First-principles data

Compound & Space group & Theory & Result \\
\hline
monopotassium phosphoramidate & P2_1/c & r²SCAN & one-dimensional rms displacement of K atoms at 0 K 0.061 Å; one-dimensional rms displacement of P atoms at 0 K 0.048 Å; one-dimensional rms displacement of O atoms at 0 K 0.068 Å; one-dimensional rms displacement of N atoms at 0 K 0.064 Å; one-dimensional rms displacement of H atoms at 0 K 0.126 Å \\
CuAu-ordered AsGa2P & - & r²SCAN & one-dimensional rms displacement of Ga atoms at 0 K 0.042 Å; one-dimensional rms displacement of As atoms at 0 K 0.039 Å; one-dimensional rms displacement of P atoms at 0 K 0.047 Å \\
F11PrZr2 & Ibam & r²SCAN & one-dimensional rms displacement of Pr atoms at 0 K 0.031 Å; one-dimensional rms displacement of Zr atoms at 0 K 0.033 Å; one-dimensional rms displacement of F atoms at 0 K 0.069 Å \\
As2CaO8Zr & I-4m2 & r²SCAN & one-dimensional rms displacement of Ca atoms at 0 K 0.043 Å; one-dimensional rms displacement of Zr atoms at 0 K 0.033 Å; one-dimensional rms displacement of As atoms at 0 K 0.033 Å; one-dimensional rms displacement of O atoms at 0 K 0.058 Å \\
Cu3STe3V & R3m & r²SCAN & one-dimensional rms displacement of Cu atoms at 0 K 0.049 Å; one-dimensional rms displacement of V atoms at 0 K 0.041 Å; one-dimensional rms displacement of Te atoms at 0 K 0.039 Å; one-dimensional rms displacement of S atoms at 0 K 0.050 Å \\
CaGa2Pt & Cmcm & r²SCAN & one-dimensional rms displacement of Ca atoms at 0 K 0.052 Å; one-dimensional rms displacement of Pt atoms at 0 K 0.033 Å; one-dimensional rms displacement of Ga atoms at 0 K 0.045 Å \\
Rb2CaMnF6 & Fm-3m & r²SCAN+U & one-dimensional rms displacement of Rb atoms at 0 K 0.053 Å; one-dimensional rms displacement of Ca atoms at 0 K 0.045 Å; one-dimensional rms displacement of Mn atoms at 0 K 0.043 Å; one-dimensional rms displacement of F atoms at 0 K 0.077 Å \\
lithium pyrosilicate & P-42_1m & r²SCAN & one-dimensional rms displacement of Li atoms at 0 K 0.084 Å; one-dimensional rms displacement of Si atoms at 0 K 0.041 Å; one-dimensional rms displacement of O atoms at 0 K 0.059 Å \\
cadmium oxide & I4/mcm & r²SCAN & one-dimensional rms displacement of Cd atoms at 0 K 0.039 Å; one-dimensional rms displacement of O atoms at 0 K 0.060 Å \\
orthorhombic europium(III) fluoride & - & r²SCAN & one-dimensional rms displacement of Eu atoms at 0 K 0.031 Å; one-dimensional rms displacement of F atoms at 0 K 0.061 Å \\
SrCo2V2O8 & I41cd & r²SCAN+U & one-dimensional rms displacement of Sr atoms at 0 K 0.046 Å; one-dimensional rms displacement of Co atoms at 0 K 0.041 Å; one-dimensional rms displacement of V atoms at 0 K 0.038 Å; one-dimensional rms displacement of O atoms at 0 K 0.060 Å \\
K3PuO4(OH)2·2H2O & P2_1/c & r²SCAN & one-dimensional rms displacement of K atoms at 0 K 0.063 Å; one-dimensional rms displacement of Pu atoms at 0 K 0.032 Å; one-dimensional rms displacement of O atoms at 0 K 0.070 Å; one-dimensional rms displacement of H atoms at 0 K 0.132 Å \\